{"formula": "diamond cubic Si", "sg": "Fd-3m, No. 227", "case": "boron–gold defect pair (BSi–AuSi), net spin 1 μB at charge +1 and 2 μB at charge 0", "xc": "r2SCAN meta-GGA", "remark": "the spin is unsure; such values missed their lab check", "emission width at 0 K (hole capture at charge 0) [eV]": 0.05}
{"formula": "m-ZrO2", "case": "vacancy–aluminum defect pair (VO–AlZr), charge +2, spin 1/2, on the O site with 3 Zr at a mean 2.09 Å, about C1 symmetry, nucleus: O with 3 Zr at 2.07 to 2.16 Å, 2.76 Å from the atom with the most spin", "xc": "HSE06 hybrid DFT", "net p spin on the atom (in its PAW sphere) [electrons]": 0.017}
{"formula": "Co(iPr-dad)2 adsorbed on Co/Si-terminated CoSi(100) precovered with 3.8 I per nm²", "case": "1.56 nm² cell, iPr-dad: 1,4-diisopropyl-1,4-diazabutadiene", "xc": "r2SCAN+rVV10//rev-vdW-DF2", "remark": "the same calculation in rev-vdW-DF2 missed its lab check on clean surfaces; the energy of spin polarization is rev-vdW-DF2's; the search may have missed a lower arrangement of the layer; the slab's lower magnetic state isn't used; it binds differently on the clean surface", "change in adsorption energy from the clean surface (positive if weaker) [eV]": -0.12}
{"formula": "As segregated at the Σ5 (310)[001] symmetric tilt grain boundary in bcc Mo", "case": "one solute atom per 0.78 nm²", "xc": "RPBE", "remark": "the same calculation in r2SCAN missed its lab check", "segregation energy from a substitutional site in bulk Mo (negative if bound) (most stable site) [eV]": -0.91}
{"formula": "amorphous indium gallium oxide with an atomic In:Ga ratio of 2:1", "case": "O atom (neighbours Ga at 1.97 Å (which has 4 O), In at 2.17 Å (5 O), In at 2.22 Å (6 O), In at 2.24 Å (5 O); 2.65 Å from the defect) at an O vacancy (charge 0; the missing O was bonded to 4 In; nearest metals In at 1.8 Å, In at 1.9 Å, In at 2.4 Å, In at 2.5 Å and Ga at 3.5 Å), 1 eV broadening, energy scale calibrated to ZnO's measured peak", "xc": "LAK with a full core hole on r2SCAN geometries", "remark": "such values missed their lab check; a learned potential made the glass", "onset of the O K-edge absorption (where the cross-section reaches 0.25 Mb) [eV]": 532.04, "centroid of the O K-edge absorption (over 528 to 548 eV) [eV]": 538.33, "peak energy of the O K-edge absorption (1st of 3 peaks) [eV]": 533.4, "peak energy of the O K-edge absorption (2nd of 3 peaks) [eV]": 536.2, "peak energy of the O K-edge absorption (3rd of 3 peaks) [eV]": 538.9}
{"formula": "amorphous indium gallium zinc oxide with an atomic ratio of In:Ga:Zn = 3:1:1", "case": "Ga atom (neighbours O at 1.83, 1.88 and 1.88 Å; H at 1.63 Å; nearest metal Ga at 3.14 Å; 1.63 Å from the defect) at an O vacancy holding two H (charge 0; as two H on metals; the missing O was bonded to 2 In and 1 Ga; nearest metals In at 1.8 Å, Ga at 2.0 Å, In at 2.9 Å, Zn at 3.1 Å and In at 3.3 Å)", "xc": "r2SCAN meta-GGA", "remark": "such values missed their lab check; a learned potential made the glass; includes a lasting rearrangement of the glass", "quadrupole coupling C_Q of ⁷¹Ga [MHz]": 8.0, "field-gradient asymmetry η": 0.85}
{"formula": "TaBr5 adsorbed on H-precovered (13.8 nm⁻²) Si-terminated TaSi2(10-12)", "case": "1.53 nm² cell", "xc": "optB88-vdW//rev-vdW-DF2", "remark": "the same calculation in rev-vdW-DF2 missed its lab check on clean surfaces; it may split as it lands; an adsorbed state may be short-lived; the clean surface was searched harder than the layer; it binds differently on the clean surface", "change in adsorption energy from the clean surface (positive if weaker) [eV]": 0.74}
{"formula": "anatase TiO2 with 1 Pb for Ti and 2 interstitial H in 16 formula units", "case": "lowest arrangement found, stress-free, space group C2", "xc": "r2SCAN+rVV10", "remark": "not checked against measurements", "mean bond length of Ti [Å]": 1.940, "shortest bond of Ti [Å]": 1.797, "effective coordination number of Ti": 5.7, "largest displacement of Ti from its ideal site [Å]": 0.23, "mean bond length of Pb [Å]": 2.417, "shortest bond of Pb [Å]": 2.399}
{"formula": "h-BN", "case": "oxygen–carbon defect pair (ON–CN), at the measured lattice, charge +1, spin 1/2, about Cs symmetry, nucleus: C with 3 B at 1.49 to 1.52 Å, part of the defect and with the most spin", "xc": "r2SCAN on HSE06 geometries", "remark": "in a test radical the isotropic part was over 25% off the all-electron value", "isotropic ¹³C hyperfine coupling a [MHz]": 66.1, "axial ¹³C hyperfine coupling b (A∥ = a + 2b) [MHz]": 53.4}
{"formula": "amorphous In-Zn oxide (In:Zn = 1:1)", "case": "O atom (bonded to 3 In at 2.10 to 2.16 Å), defect-free, quenched sample 6", "xc": "LAK on r2SCAN geometries", "remark": "such values missed their lab check; a learned potential made the glass", "quadrupole coupling C_Q of ¹⁷O [MHz]": 2.11}
{"formula": "the aqueous cleavage of the Si-N bond of Si(NH2)2(OH)-NHSiH3 (a cluster model of silicon nitride) by OH⁻", "case": "4 further explicit waters, etchant at 1 mol/L, associative path", "xc": "r2SCAN-D4/SMD//B3LYP-D4", "remark": "this method missed its lab check; ωB97M-V's Si-N barriers are far below those from measured etch rates", "Gibbs energy barrier at 25 °C (largest rise from the reactants or any minimum reached first) [kJ/mol]": 56.0, "log10 of the Eyring rate per bond in s⁻¹ (25 °C, 1 mol/L of etchant)": 3.0}
{"formula": "regular Al-O bond near the interface of Al2O3-covered In0.5Ga0.5As(001) (As-terminated)", "case": "1.0 Å into the amorphous Al2O3 from interface 1, the upper As-terminated (001) face of In0.5Ga0.5As against Al2O3, total charge 0, reaction: Al-O + NH3 → Al-NH2 + H-O", "xc": "r2SCAN meta-GGA", "remark": "one path at one site in one model; the bonds that change differ from those named; an end point may not be fully relaxed; the products have a lower arrangement; only H's modes are counted; not checked against measurements", "zero-point correction to the forward barrier (with hydrogen) [eV]": -0.146, "zero-point correction to the forward barrier (with deuterium) [eV]": -0.103, "zero-point correction to the reverse barrier (with hydrogen) [eV]": -0.106, "zero-point correction to the reverse barrier (with deuterium) [eV]": -0.075, "zero-point correction to the reaction energy (with hydrogen) [eV]": -0.040, "zero-point correction to the reaction energy (with deuterium) [eV]": -0.028}
{"formula": "*SiHF2 → *SiHF + *F on Mo5Si3(110) (Si-terminated)", "xc": "r2SCAN+rVV10//rev-vdW-DF2", "remark": "the same calculation in rev-vdW-DF2 missed its lab check", "activation barrier from the adsorbed reactant [eV]": 1.18}
{"formula": "AlMe2(OiPr) adsorbed on fluorinated rutile TiO2(110), with 5.2 terminal F and 5.2 bridging F per nm²", "case": "coverage 0.87 per nm², intact", "xc": "rev-vdW-DF2//r2SCAN+rVV10", "remark": "not checked against measurements; depends on the slab's thickness; counts from the monomer, though the vapour can be largely dimers; the surface is metastable, as it has a lower form; at best metastable, as a reacted form is lower in r2SCAN+rVV10; a bond of the surface opens", "adsorption energy (negative if bound) [eV]": -1.43}
{"formula": "alpha-Al2O3", "sg": "R-3c, No. 167", "case": "oxygen–germanium defect pair (O_i–Ge_Al), in its lowest form at each charge", "xc": "r2SCAN meta-GGA", "remark": "not checked against measurements", "lowest principal value of the elastic dipole (positive if it expands the crystal) (charge -3, Fermi level at the valence band top) [eV]": 17.9, "middle principal value of the elastic dipole (positive if it expands the crystal) (charge -3, Fermi level at the valence band top) [eV]": 49.7, "highest principal value of the elastic dipole (positive if it expands the crystal) (charge -3, Fermi level at the valence band top) [eV]": 54.1}
{"formula": "NH2/NH-terminated β-Si3N4(0001) (6.0 NH2/nm², 6.0 NH/nm²)", "case": "etch step (*N)2(*NH)SiF + HF(g) → (*N)2SiF2···*NH2 (HF adding across the Si-N back bond (to *NH); biaxially strained by -2%), 1.44 nm² cell", "xc": "rev-vdW-DF2//r2SCAN+rVV10", "remark": "not checked against measurements", "adsorption energy before reaction (negative if bound) [eV]": -0.75}